Task: estimate the r²SCAN result for tantalum (Ta) [Im-3m] (under (112)[-1-11] shear, all other stress components relaxed).
Answer: interatomic distance of the Ta-Ta neighbours stretched most by the load at 0% strain in shear 3.303 Å, interatomic distance of the Ta-Ta neighbours stretched most by the load at 1.4% strain in shear 3.327 Å, interatomic distance of the Ta-Ta neighbours stretched most by the load at 3.5% strain in shear 3.365 Å, interatomic distance of the Ta-Ta neighbours stretched most by the load at 7% strain in shear 3.426 Å, interatomic distance of the Ta-Ta neighbours stretched most by the load at 10.5% strain in shear 3.489 Å and interatomic distance of the Ta-Ta neighbours stretched most by the load at 14% strain in shear 3.542 Å

Q: What does r2SCAN+rVV10 give for a CuInP2S6-type monolayer of CuInP2S6 (at -2% biaxial strain, uniform polarization reversal at fixed lattice) (remark: not checked against measurements)?
A: The switching barrier is 183.29 meV per 10-atom cell.

Task: estimate the r2SCAN+rVV10//rev-vdW-DF2 result for the Ru(CH₃C(CH₂)CC(CH₂)CH₃) surface species on the (10-11) facet of Ru (remark: the same calculation in rev-vdW-DF2 missed its lab check).
Answer: formation energy relative to Ru(s), CH₄(g) and H₂(g) 5.52 eV

Task: estimate the r2SCAN+rVV10 result for one Cs atom on free-standing monolayer 1H-MoS2 with a vacancy of one Mo and all its six S neighbours (where it lands, in a periodic sheet of 74 atoms).
Answer: energy of the highest occupied state referenced to the atom-side vacuum level -5.10 eV and LUMO energy referenced to vacuum at the atom-bearing face -4.75 eV

Task: estimate the r2SCAN+rVV10//rev-vdW-DF2 result for single-atom Cl adsorbate on the Mo(321) facet (remark: the same calculation in rev-vdW-DF2 missed its lab check on binding energies).
Answer: free energy of adsorption with harmonic vibrational contributions at 200 °C and 10 Pa -3.90 eV, free energy of adsorption with harmonic vibrational contributions at 300 °C and 10 Pa -3.69 eV and free energy of adsorption with harmonic vibrational contributions at 400 °C and 10 Pa -3.49 eV

Q: What does optB88-vdW on rev-vdW-DF2 geometries give for an ordered monolayer of the phosphonic acid C11H25O4P (R-PO(OH)2 → RPO3H* + H*, R = 11-hydroxyundecyl, H* on a surface anion) on clean α-Al₂O₃(0001) surface (remark: not checked against measurements; a small difference, which magnifies errors; at one density or more, protons moved, so the layer isn't quite the equation's product; at one density or more, includes a rearrangement of the surface)?
A: The differential reaction energy per molecule from 2.56 to 3.41 molecules/nm² (negative = favorable) is -3.0 eV and the differential reaction energy per molecule from 3.41 to 5.11 molecules/nm² (negative = favorable) is -4.6 eV.

Task: estimate the CCSD(T)//ωB97X-D3(BJ) result for the dissociative attachment process e + SiHFI₂ → F⁻ + SiHI₂ in the gas phase (remark: not checked against measurements).
Answer: thermochemical onset at 0 K 2.99 eV

Q: What does r2SCAN+rVV10 give for atomic O adsorbed on chlorinated monoclinic HfO2(-111), with 2.3 terminal Cl and 6.9 bridging Cl per nm² (adsorbate loading of 0.76 per nm²) (remark: a bond of the surface opens)?
A: The surface deformation energy is 5.47 eV, the interaction energy between the deformed adsorbate and the deformed surface is -9.86 eV, the nonlocal vdW term of the adsorption energy is -0.01 eV, the ΔE_ZPE on adsorption is 0.09 eV and the highest harmonic wavenumber of the adsorbate is 675 cm^-1.

Q: What does r2SCAN+rVV10 give for CO₂ adsorbed on α-cristobalite SiO₂(101) with 2.4 –OSi(CH3)3 and 2.4 –OH per nm² (0.61 intact molecules per nm²) (remark: one of several forms of this termination; at best metastable, as a reacted form is lower in r2SCAN+rVV10)?
A: The shortest H-bond distance r(H···O), surface-donated is 2.08 Å and the largest change in C-O bond length on adsorption is 0.001 Å.

Q: What does HSE06 give for interstitial O in amorphous InGaZnO4 (cooled at 270 K/ps) (Fermi level at the conduction band minimum, against ½O2) (remark: a learned potential made the glass; not checked against measurements, and a related check on crystals missed)?
A: The standard deviation of the formation energy over sites, charge state 0 is 0.21 eV and the standard deviation of the formation energy over sites, charge state -2 is 0.37 eV.

Task: estimate the r2SCAN with semicore states result for an O atom (bonded to 4 Zn at 1.99 to 2.12 Å) in amorphous In-Zn-O with In:Zn = 1:5 (defect-free, melt-quenched sample 1) (remark: such values missed their lab check; a learned potential made the glass).
Answer: ¹⁷O C_Q -2.27 MHz

Q: What does ωB97M-V//ωB97X-D3(BJ) give for dissociative ionization of gaseous Pt(PF₃)₃ to Pt(PF₃)₂⁺ + PF₃ + 2e⁻ by electron impact (remark: not checked against measurements)?
A: The thermochemical onset at 0 K is 9.75 eV.

Task: estimate the transition-state theory on rev-vdW-DF2//r2SCAN+rVV10 result for the reaction [C2H3O2]* + AlMe3 → Me* + [C2H3O2]AlMe2* (AlMe3 = trimethylaluminium) at a full inhibitor layer of acetic acid (bound by AcOH → C2H3O2* + ½ H2; 6.7 per nm²) on clean Cu(111) (at a gas pressure of 10 Pa, in a 1.48 nm² simulation cell) (remark: not checked against measurements; from a constrained structure, not a true saddle; the top may be a constrained point on the way into the layer; with estimated vibrations).
Answer: Arrhenius parameter Ea for the rate constant from the adsorbed state at 250 °C 0.44 eV, common logarithm of the forward reaction rate coefficient (per second, from the adsorbed state) at 250 °C 7.4, log kb (base 10, backward reaction, s⁻¹) at 250 °C -1.8 and log₁₀ of the forward reaction rate per surface site (s⁻¹) at 250 °C, back reaction ignored -2.0

Task: estimate the HSE06 result for Sn(Si) in β-silicon nitride [P6₃/m] (spin state with total moment 0 μB for defect charge 0 and 1 μB for defect charge -1) (remark: one charge is never the lowest (negative U)).
Answer: configuration-coordinate difference ΔQ between the q = 0 and q = -1 equilibrium geometries 4.71 amu^½ Å and max. atomic displacement, 0/-1 0.36 Å

Q: What does a collision-limit estimate on ωB97M(2)//PBE0-D3(BJ) give for the gas-phase reaction Ir(Me-amd)(chd) → Ir(chd) + Me-amd (Me-amd: N,N'-dimethylacetamidinato, chd: 1,3-cyclohexadiene) (remark: not checked against measurements)?
A: The log10 of the upper limit to the high-pressure-limit rate constant (s⁻¹) at 200 °C is -34.5, the log10 of the upper limit to the high-pressure-limit rate constant (s⁻¹) at 300 °C is -24.9 and the log10 of the upper limit to the high-pressure-limit rate constant (s⁻¹) at 400 °C is -18.1.

Q: What does DD-RSH-CAM give for Si on O's site in HfZrO4 [Cmmm] (on the 4g site with 1 Hf + 2 Zr neighbours at a mean 2.10 Å)?
A: The r_min(Si–O), charge state q = +6 is 1.62 Å, the displacement of Si from the lattice site in charge state +6 is 1.85 Å, the r_min(Si–O), charge state q = +4 is 1.67 Å, the displacement of Si from the lattice site in charge state +4 is 1.77 Å, the r_min(Si–O), charge state q = 0 is 1.75 Å and the displacement of Si from the lattice site in charge state 0 is 1.04 Å.

Task: estimate the r2SCAN+rVV10 result for the reaction MoCl5 → MoCl4* + Cl* at a full inhibitor layer of thiophene (bound by thiophene → C4H4S*; 2.7 per nm²), less one molecule per cell, on clean W(110) (1.48 nm² surface unit cell) (remark: not checked against measurements).
Answer: apparent activation energy relative to the separated reactants -4.46 eV, activation barrier relative to the adsorbed state 0.05 eV, inhibitor-induced shift in transition-state energy (inhibited minus uninhibited surface, each at its best site) 2.30 eV and ΔE, separated reactants → adsorbed products -5.74 eV

Task: estimate the PBEsol result for rutile-type TiO₂ with 1 substitutional Pb on the Ti sublattice and 1 vacancy on the O sublattice per 16-formula-unit cell (most stable arrangement identified, unstressed, Cm (No. 8), ideal rutile frame with a ≤ b, mechanically clamped monodomain at 0 K) (remark: the same calculation in r2SCAN+rVV10 missed its lab check; the rutile cell is partly reconstructed; the rutile cell can't hold a distortion that may lower it; the cell is polar, so this may be a frozen ferroelectric's response; undoped rutile TiO2 comes out much too soft).
Answer: smallest principal value of the zero-frequency dielectric tensor 54.2, middle eigenvalue of the static dielectric tensor 135 and maximum principal static relative permittivity 229

Q: What does ωB97M-V/SMD//B3LYP-D4 give for F⁻-induced Si–N scission of Si(OSiH₃)₂(NH₂)-NHSiH₃ (SiON cluster model) in water (3 extra explicit H2O, [etchant] = 1 M, associative pathway) (remark: this method missed its lab check)?
A: The free energy of the pre-reaction complex with respect to the isolated reactants at 25 °C is 32.3 kJ/mol, the Gibbs free energy of the first transition state (Si-F bond formation) relative to the separated reactants at 25 °C is 40.1 kJ/mol, the Gibbs free energy at 25 °C of adduct intermediate Int1 referenced to the infinitely separated reactants is 24.0 kJ/mol, the Gibbs free energy change from the isolated reactants to the second transition state (hydrogen transfer) at 25 °C is 49.2 kJ/mol, the G(INT2, adduct) − G(separated reactants) at 25 °C is 41.3 kJ/mol and the TS3 free energy relative to the reactants at infinite separation (Si-O bond-forming step with H transfer, T = 25 °C) is 82.2 kJ/mol.

Q: What does ωB97M-V//ωB97X-D3(BJ) give for the gas-phase dissociative electron attachment e⁻ + EtCpH → EtCp⁻ + H (parent molecule: 1-ethylcyclopentadiene) (remark: not checked against measurements)?
A: The thermochemical onset at 0 K is 1.73 eV.

Q: What does r²SCAN give for a Ga atom (bonded to 4 O; to 5 O without the defect; 2.16 Å from the defect) at an O vacancy holding one H (charge +1; as H on metal; the missing O was bonded to 4 Ga; nearest metals Ga at 1.8 Å, Ga at 2.0 Å, Ga at 2.2 Å, Ga at 2.2 Å and Ga at 3.3 Å) in amorphous In-Ga oxide (In:Ga = 1:2) (remark: not checked against measurements; a learned potential made the glass; without the cell's charged background, about 0.2 eV higher per unit of positive charge; with the core hole its sign may differ)?
A: The initial-state contribution to the Ga 1s binding energy shift from the average over Ga atoms in the defect-free film is 0.05 eV and the initial-state Ga 1s core-level binding energy shift relative to the same atom in the defect-free structure is 0.34 eV.

Task: estimate the HSE06 (partly with r2SCAN force constants) + T-matrix and Boltzmann transport result for H(As) in cubic boron arsenide (1×10²⁰ cm⁻³ neutral defects, H displaced from the lattice site after relaxation) (remark: the same calculation in r2SCAN missed its lab check; from a small supercell, whose images affect the defect strongly).
Answer: kL (T = 200 K) 140 W m-1 K-1, kL (T = 400 K) 86.6 W m-1 K-1 and kL (T = 600 K) 69.6 W m-1 K-1

Task: estimate the optB88-vdW on rev-vdW-DF2 geometries result for an ordered monolayer of the carboxylic acid C7H6O2 (R-COOH → RCOO* + H*, R = phenyl, H* on a surface anion) on pristine (111) face of Cu₂O (areal density 3.23 nm⁻², 1-molecule supercell) (remark: this kind of calculation missed its lab check; such changes were mostly too negative; a non-stoichiometric surface may be more stable; protons moved, so the layer isn't quite the equation's product; includes a rearrangement of the surface).
Answer: ΔWF upon coating (vacuum-level offset, band bending not included) -1.81 eV

Task: estimate the ωB97M-V//ωB97X-D3(BJ) result for the EI fragmentation SH + e⁻ → H⁺ + S + 2e⁻ in the gas phase (remark: not checked against measurements).
Answer: thermochemical onset at 0 K 17.13 eV